{"formula": "TiSi2 (titanium disilicide)", "sg": "Fddd", "case": "vacancy-mediated tin diffusion, substitutional on the Si site, paired with V_Si, lattice parameters a < b < c", "xc": "RPBE on r2SCAN geometries", "remark": "not checked against measurements", "Eb(solute–vacancy), with Eb > 0 for attraction [eV]": 0.39}